Computed values

Ta3V2Al6 (Cmmm) by GGA-PBEsol => DOS within ~0.4 eV of E_F 0.644 states/eV per atom
PtTi (Pnma) by GGA-PBEsol => DOS within ~0.4 eV of E_F 0.876 states/eV per atom, energy per atom referenced to the P213 structure -142.9 meV/atom
TaW3Se6Te2 (P-6m2) by LDA (remark: doubtful: the average over energy may be far from the value at the Fermi level itself, and can even change the other way) => DOS within ~0.4 eV of E_F 0.265 states/eV per atom
InGaNAs (Pmm2) by vdW-DF-cx => DOS within ~0.4 eV of E_F 0.143 states/eV per atom